{"compound": "4-layer stack of WSi2N4 in AbBcBbA BcCaCcB CaAbAaC BcCaCcB stacking", "system": "atomic planes listed from the bottom, A/B/C for anions and a/b/c for cations", "method": "rev-vdW-DF2 with spin-orbit coupling", "remark": "not checked against measurements", "share of the conduction band minimum on layer 1 from the bottom [%]": 0.00, "share of the conduction band minimum on layer 2 from the bottom [%]": 0.00, "share of the conduction band minimum on layer 3 from the bottom [%]": 100, "share of the conduction band minimum on layer 4 from the bottom [%]": 0.00}